Calculated properties

- LiMn₂Al₈ [Pbam]: DFT (r2SCAN) mass density 3.05 g/cm^3, decomposition energy ΔE_d (compound minus competing phases) 100 meV/atom, atomisation energy per atom 3.45 eV per atom, density of states at the Fermi level 0.28 per eV per atom
- Na₂Ni₃O₅ [P1̄]: r2SCAN+U mass density 5.13 g/cm^3, decomposition energy ΔE_d (compound minus competing phases) 31 meV/atom
- Zn₂OS [I4̄2d]: DFT (r2SCAN) mass density 4.88 g/cm^3, decomposition energy ΔE_d (compound minus competing phases) 65 meV/atom, atomisation energy per atom 3.43 eV per atom
- NaTlTe [Pnma]: r2SCAN+rVV10 mass density 6.29 g/cm^3, decomposition energy ΔE_d (compound minus competing phases) 11 meV/atom, atomisation energy per atom 2.71 eV per atom